DFT results

Compound  Symmetry  System  Functional  Result
Mg3W2Al18  Fd-3m  (110) surface, ending in Mg2WAl3 (out of Mg2WAl4) over 3 Al  DFT-r2SCAN  vacuum work function 4.0 eV
LiO3Ta  P-1  point defect V_O^×, site 2i at 0.46 0.76 0.11, O-rich  DFT-r2SCAN  unrelaxed formation energy E_f 6.38 eV; change in total magnetization 0.0 μB